DFT results

At the r²SCAN on HSE06 geometries level, a Fe-for-Hf substitution (Fe_{Hf}) in HfZrO4 in Pc, No. 7 (polar orthorhombic phase, Hf and Zr in alternate (001) planes, charge +1, spin 5/2, about C1 symmetry, nucleus: O with 1 Fe at 2.07 Å, 1 Hf at 2.09 Å and 2 Zr at 2.11 to 2.25 Å, 2.07 Å from the atom with the most spin) (remark: a lower, rearranged state exists) shows a CQ(¹⁷O) of -1.34 MHz and an integrated spin magnetization in the atom's Voronoi volume of 0.135 electrons. At the r²SCAN on HSE06 geometries level, Se on O's site in monoclinic ZrO2 in P21/c (charge +3, spin 1/2, on the O site with 3 Zr at a mean 2.09 Å, about C1 symmetry, nucleus: O with 3 Zr at 2.07 to 2.18 Å, 2.49 Å from the atom with the most spin) (remark: this charge is never the stable one) shows a CQ(¹⁷O) of -1.70 MHz and an integrated spin magnetization in the atom's Voronoi volume of 0.136 electrons. According to r²SCAN on HSE06 geometries, interstitial H next to interstitial H in theta-Al2O3 in C2/m (charge +1, spin 1/2, about C1 symmetry, nucleus: O with 3 Al at 1.78 to 1.92 Å, 2.19 Å from the atom with the most spin) (remark: this charge is never the stable one) has a CQ(¹⁷O) of 2.80 MHz and an integrated spin magnetization in the atom's Voronoi volume of 0.042 electrons. According to r²SCAN on HSE06 geometries, an Os-for-Ti substitution (Os_{Ti}) in antiferrodistortive SrTiO3 (charge -1, spin 1/2, about C4h symmetry, nucleus: O with 2 Ti at 1.93 to 1.99 Å and 2 Sr at 2.68 to 2.69 Å, 4.46 Å from the atom with the most spin, mean of 4 alike) (remark: some of the distortion may be the host's own) has a CQ(¹⁷O) of -0.85 MHz and an integrated spin magnetization in the atom's Voronoi volume of 0.004 electrons.